- LiTl2Cl3 [Cmcm]: hybrid DFT (HSE06) theoretical VBM–CBM gap 3.68 eV